First-principles data

HSEsol gives rhombohedral Bi2 Fe1 O6 Sc1 [#146] (+0.75% uniaxial strain along [0001]) (remark: not the ground state) a net magnetization of 0.5 μ_B/atom.
LAK predicts that cubic Mn1 Rh2 Sn1 [#225] (on the lattice of MnRh2Ge) has a net magnetization of 1.3 μ_B/atom. In the lab, unstrained Mn1 Rh2 Sn1 (L2_1, Fm-3m) shows a saturation moment per atom of 0.775 μB.
PBE+U predicts that monoclinic Ni2 O8 Te3 [#15] has a net magnetization of 0.0 μ_B/atom.
DFT (LDA) predicts that an atomically thin sheet of Cr1 Se8 Ta3 (remark: doubtful) has a net magnetization of 0.1 μ_B/atom.
DFT-PBE gives orthorhombic Bi1 Cd1 Cr2 [#69] a net magnetization of 0.0 μ_B/atom.
PBE+U predicts that rhombohedral Cr3 Cs2 Cu1 F12 [#166] has a net magnetization of 0.5 μ_B/atom.
DFT-r2SCAN gives tetragonal C2 Mn6 Si1 Sn1 [#123] (+2.4% biaxial strain in the (001) plane) a net magnetization of 1.6 μ_B/atom.
DFT (LDA) gives BaSrTiRuO6 [P4mm] (remark: doubtful) a net magnetization of 0.0 μ_B/atom.
DFT (LDA) gives C14 ZrMn$_{2}$ (spins alternating (11-20) planes) a net magnetization of 0.0 μ_B/atom.
DFT-r2SCAN predicts that tetragonal Cu1 Ni1 [#129] has a net magnetization of 0.3 μ_B/atom.
DFT-PBE predicts that LaVO3 [Pnma] (-1% biaxial strain in the (001) plane) has a net magnetization of 0.4 μ_B/atom.
DFT-PBEsol predicts that hexagonal Co3 Rh1 [#187] has a net magnetization of 0.0 μ_B/atom.